Calculated properties

At the MS-PBEl level, Zr substituting for Al in β1-Cu3Al (Fm-3m) (1 in 8) (remark: doubtful: it includes the strain energy of another functional's geometry) shows a substitution energy of 1.24 eV.

At the PBEsol level, the (110) facet of Heusler MnCu2In (4.3 Å film) shows a surface energy σ of 1.31 J/m².

According to HSE06, Pd2SnPbF12 (R-3m) has a density of 5.888 g/cm3, a mean nearest-neighbour distance of 2.007 Å, an a-axis lattice constant of 7.313 Å, a cell parameter along the c axis of 14.01 Å, a mean interatomic distance between lead and its 12 nearest neighbouring atoms of 2.761 Å and a mean interatomic distance between tin and its 12 nearest neighbouring atoms of 2.726 Å.

At the r2SCAN level, the (110) surface of CoAg3Cu2 (C2/m) (10.3 Å film) shows a mean nearest-neighbour distance of 2.540 Å, a film thickness measured between the outermost atomic centers of 9.673 Å and a shortest interatomic distance of 2.391 Å.

At the HSE06 level, a neutral zirconium-site vacancy (VZr) (12-fold site) in Zr8N2O (C2/m) (33-atom cell, from the pure elements) (remark: doubtful: it includes the strain energy of another functional's geometry) shows an E_form of 2.93 eV.

At the PET-OMat-S (machine-learned potential) level, tungsten incorporated on the molybdenum sublattice (WMo) in Ta7Mo (P4/mmm) (1 in 4) shows a substitution energy of 0.13 eV.

According to r2SCAN, nickel incorporated on the zirconium sublattice (NiZr) in zircon-type ZrSiO4 (1 in 6) has an a-axis lattice constant of 6.596 Å, a cell parameter along the c axis of 6.001 Å, an average nearest-neighbor distance at the 8-coordinate dopant site of 2.220 Å and a change in average atomic volume of -0.733 %.

According to SCAN, Y2LuScS6 (C2/m) (remark: doubtful: it includes the strain energy of another functional's geometry) has an energy relative to the composition-weighted average of YLuS3 and YScS3 in their Cmcm forms of -0.348 meV atom⁻¹.

According to r2SCAN, K3AgAu2As2 (C2/m) has a formation energy of -0.55 eV atom⁻¹.

According to HSE06, the (11-20) surface of Pt3CuAl6 (P3m1) (8.4 Å film) has a computed band gap of 0.00 eV.

According to N12, cadmium incorporated on the indium sublattice (CdIn) (site 1 of 2) in CaIn6Sn (P4/mmm) (1 in 24) (remark: doubtful) has a density of electronic states g(E) within roughly 0.4 eV on either side of the Fermi level of 0.427 states/eV per atom.

At the r2SCAN level, a neutral O vacancy (next to 4 Sc) in YSc2O4 (Cmcm) (42-atom cell) shows a density of electronic states g(E) within roughly 0.4 eV on either side of the Fermi level of 0.215 states/eV per atom.